Simulation summary

formula  system  functional  remark  result
gas-phase reaction Rh(OAc)3 + H2 → RhH(OAc)2 + AcOH  -  ωB97M-V//PBE0-D3(BJ)  not checked against measurements  molar enthalpy of reaction, Δ_rH_m, at 298 K 15.0 kJ mol⁻¹; ΔG_rxn at 298 K and 1 bar -3 kJ mol⁻¹; ΔG_rxn at 500 K and 1 bar -15 kJ mol⁻¹; ΔG_rxn at 700 K and 1 bar -26 kJ mol⁻¹
amorphous In-Ga-Zn oxide (In:Ga:Zn = 1:3:2)  O atom (bonded to 1 In, 2 Ga and 1 Zn; to 2 Ga and 1 Zn without the defect; 3.64 Å from the defect) at an O vacancy (charge +2; the missing O was bonded to 1 In and 2 Ga; nearest metals Ga at 2.3 Å, In at 2.3 Å, Ga at 2.8 Å, Ga at 3.2 Å and Ga at 3.2 Å)  HSE06 on r2SCAN geometries  such values missed their lab check; a learned potential made the glass  C_Q(¹⁷O) 3.93 MHz
one Sr atom on a perfect, vacancy-free 1T-ZrS2 ML sheet (freestanding)  where the atom settles on the sheet  r2SCAN+rVV10  -  Q_B(Sr) 1.57 e; r_min(Sr–S) 2.75 angstrom
H/Ge(111) at a coverage of one H on every top-layer Ge atom  etch step (*Ge)3GeH + H2O(g) + H2O(g) → (*Ge)2GeH(OH) + *GeH + H2O(g) (H2O breaking the Ge-Ge back bond, with a second H2O as the proton's relay), cell area 1.25 nm²  r2SCAN+rVV10  -  Ge-O distance at the transition state (a bond that the reaction forms) 1.91 Å; O-H distance at the transition state (a bond that the reaction forms) 1.04 Å; Ge-H distance at the transition state (a bond that the reaction forms) 1.80 Å; O-H distance at the transition state (a bond that the reaction breaks, shorter of two) 1.31 Å; O-H distance at the transition state (a bond that the reaction breaks, longer of two) 1.45 Å; TS bond distance of the Ge–Ge bond cleaved in the reaction 3.20 angstrom